Computed values

gas-phase reaction InCl2(NHMe) → InHCl2 + HN=CH2 by PBE0-D3(BJ) (remark: not checked against measurements) → reaction enthalpy ΔHr at T = 298 K 116.1 kJ/mol, reaction entropy at 298 K and 1 bar 151 J/(mol K)
nitrogen vacancy near the Si2N2O/Si(001) interface, 4.3 Å into the amorphous Si2N2O from interface 1, total charge +2, reaction: H in the N vacancy → the vacancy + H on a nearby anion by DFT (r2SCAN) (remark: one path at one site in one model; only H's modes are counted; not checked against measurements) → vibrational zero-point term in the forward activation barrier for ¹H -0.095 eV, zero-point energy of the transition state minus that of the reactant state, with deuterium -0.067 eV, zero-point vibrational energy correction to the reverse activation barrier, ordinary hydrogen (¹H) -0.158 eV, zero-point shift of the backward barrier, ²H -0.112 eV, ZPE correction to the reaction energy (H) 0.063 eV, reaction ZPE change, products minus reactants, with D 0.045 eV
bare (110) face of molybdenum, bis(ethylcyclopentadienyl)ruthenium adsorbed on a full inhibitor layer of butanal (bound by butanal → C4H7O* + ½ H2; 5.9 per nm²), 1.54 nm² periodic slab model by rev-vdW-DF2//r2SCAN+rVV10 (remark: not checked against measurements) → ΔE_ads for the molecularly adsorbed state (negative = stable) -0.54 eV
gas-phase dissociative ionization e⁻ + MoCl2(PMe3)2 → MoCl(PMe3)2 + Cl⁺ + 2 e⁻ by ωB97M-V//ωB97X-D3(BJ) (remark: not checked against measurements; a ground state's spin is unsure) → thermochemical threshold at 0 K 17.68 eV